formula; system; theory; B-C distance (bond that the reaction forms) [Å]; B-C Mayer bond order (bond that the reaction forms)
TS of the ligand exchange Pt(CH2CHCH2)2(g) + BH3(g) → PtH(CH2CHCH2)(g) + BH2CH2CHCH2(g); singlet PES, step 1/2; ωB97X-D3(BJ); 2.15; 0.43